Simulation summary

antiperovskite FeCo3N
functional: DFT (r2SCAN)
density: 7.98 g/cm³
energy above competing phases: 84 meV/atom
cohesive energy: 4.73 eV/atom
states at Fermi level: 0.65 per eV per atom